First-principles data

| formula | space group | system | functional | remark | direction-averaged hole mass m_h (harmonic mean) [mₑ] |
|---|---|---|---|---|---|
| Bi2Sb2SeTe5 | Pm | sheet, 1 layer | PBE+D3(BJ) | doubtful | 0.587 |
| GeTe | - | 2D sheet | DFT (PBE) | - | 0.137 |